Computed values

- La3V2N6 (I4/mmm): r2SCAN ΔHf -1.53 eV atom⁻¹
- CoPt5P (P4/mmm): r2SCAN average volume per atom 15.0 Å^3/atom
- Ag2Zn(CO3)2 (R-3): r2SCAN crystal density 5.46 g cm⁻³, energy relative to competing phases 35 meV atom⁻¹, cohesion energy 4.73 eV atom⁻¹
- ordered K0.75Li0.25SbO3 (R3): r2SCAN average volume per atom 15.3 Å^3/atom
- RbBeAuS2 (Cccm): HSEsol net spin moment 0.00 μ_B/atom
- CoFe2CrO6 (R3): HSE06 calculated E_gap 2.74 eV
- Rb2TlAuS2 (C2/c): Slack's formula on PBEsol's elastic constants phonon thermal conductivity at T = 300 K (Slack model) 0.0 W/m-K
- Cs6GaSb3 (P2_1/m): PBE crystal density 4.36 g cm⁻³, energy relative to competing phases -36 meV atom⁻¹, cohesion energy 1.93 eV atom⁻¹